First-principles data

Crystal & Case & Method & Remark & Result \\
\hline
gaseous Co(CO)2(NO)(NH3)⁻ & doublet, in loosely held pieces, anion of: amminedicarbonyl(nitrosyl)cobalt & ωB97X-D3(BJ) & - & zero-point energy 1.592 eV \\
reaction CH3OH* → CH3* + OH* on Ru(0001) precovered with 2.9 tmm per nm² & 1.02 nm² cell, tmm: trimethylenemethane & r2SCAN+rVV10//rev-vdW-DF2 & not checked against measurements & reaction energy (each species adsorbed separately) -0.85 eV \\
a Si vacancy near the interface of SiO2 on the polar faces of 4H-SiC & 0.7 Å into the 4H-SiC from interface 1, the Si face, (0001), of 4H-SiC against SiO2 & TASK & one site in one model; the defect moves or rebonds away from this site; includes a wider rearrangement of the stack; the same calculation in HSE06 missed its lab check & transition level above valence band of 4H-SiC (+2/+1) 0.52 eV; transition level above valence band of 4H-SiC (+1/0) 1.98 eV; transition level above valence band of 4H-SiC (+1/-2) 1.68 eV; transition level above valence band of 4H-SiC (0/-2) 1.53 eV \\
zircon-type hafnium silicate & Ni_Hf center, charge 0, spin 1, about C1 symmetry, nucleus: Hf with 8 O at 2.08 to 2.29 Å, 3.28 Å from the atom with the most spin & PBEsol on HSE06 geometries & - & net spin on the atom (in its Voronoi cell) 0.001 electrons \\
Ge–Se bond cleavage in GeH2(OH)-SeGeH3 (a cluster model of GeSe) by HF in aqueous solution & 3 further explicit waters, etchant at 1 mol/L, associative path & ωB97M-V/C-PCM//B3LYP-D4 & this method missed its lab check & Gibbs energy barrier at 25 °C (largest rise from the reactants or any minimum reached first) 76.4 kJ/mol; log10 of the Eyring rate per bond in s⁻¹ (25 °C, 1 mol/L of etchant) -0.6 \\
tellurium-doped 2H-MoS2 (P63/mmc) at a doping level of 7.7×10²⁰ atoms/cm³ (2.08% S-site substitution) & bulk layered crystal, periodic array of neutral dopants, at the undoped r2SCAN+rVV10 lattice, no spin-orbit coupling & LAK on r2SCAN+rVV10 geometries & not checked against measurements & dopant scattering potential for electrons (rms matrix element times cell volume, between states 1.32 Å⁻¹ apart and 0.00 eV from the band edge) 62 eV Å³ \\
indium zinc oxide (amorphous, 5 In per 1 Zn) & O atom (bonded to 4 In at 2.13 to 2.40 Å) (the higher in coupling of 2 such), defect-free, quenched sample 5 & HSE06 on r2SCAN geometries & such values missed their lab check; a learned potential made the glass & quadrupole coupling C_Q of ¹⁷O 3.87 MHz \\
ZnS in the flat-layer P6_3/mmc-type hexagonal structure (planarity imposed), 33.3% of cation sites occupied by Cd & stress-free, one quasi-random Zn32Cd16S48 cell & GGA-PBEsol & not checked against measurements & energy relative to the wurtzite phase 286.8 meV per formula unit \\
clean TiN(100) surface & ordered monolayer of the phosphonic acid C11H23O3P (R-PO(OH)2 → RPO3H* + ½ H2, R = undec-10-enyl), 3.74 molecules per nm², 1 per cell & rev-vdW-DF2 & not checked against measurements & reaction energy per molecule (from the uncoated surface and the gas, negative if favourable) -3.87 eV; reaction energy per area (from the uncoated surface and the gas, negative if favourable) -14.5 eV/nm²; work function of the uncoated surface 3.20 eV \\
F_O defect in amorphous Ga2O3 & at an O site originally bonded to Ga at 1.85 Å, Ga at 1.85 Å, Ga at 1.96 Å & DD-PBE0 & a learned potential made the glass; not checked against measurements; one site in one model & Fermi level, counted upwards from the conduction band minimum, at which the ion takes two electrons and parts into a neutral O vacancy and a distant ion (charge +1) -0.53 eV \\
In_Hf near the a-HfO2/a-In3GaZn2O8 interface & 5.7 Å into the amorphous HfO2 from interface 1, at a site bonded to 6 O & HSE & one site in one model; one charge is only metastable; the glass itself may hold the carrier; this method missed its lab check; includes rebonding & vertical level above valence band of amorphous In3GaZn2O8 (charge 0 to -1) 1.06 eV; relaxation energy after the vertical transition (charge 0 to -1) 1.30 eV; mass-weighted displacement ΔQ between the charge states (0/-1) 3.9 amu^½ Å \\
h-boron nitride & N_B center, at the measured lattice, charge +2, D3h symmetry & RPBE & - & mean distance from N to 3 N neighbours (for the defect's N) 1.353 Å \\